Simulation summary

We ran r²SCAN on Ni4Be2Zn [I4mm] (partner: GaN(10-10)) and found that its r²SCAN work of adhesion Wad with GaN(101̄0) is 2.45 J m⁻² and its wetting ratio on GaN(101̄0) (r2SCAN) is 0.57.